Computed values

At the PW91 level, cubic perovskite RbZnF3 (Pm-3m) (+1.5% biaxial strain in the (111) plane, other dimensions held) shows an effective mass of electrons of 0.42 mₑ.